At the PBE level, the (110) face of SnKCsCl<sub>6</sub> (F-43m) (3.7 Å film) shows an electron affinity of 4.07 eV.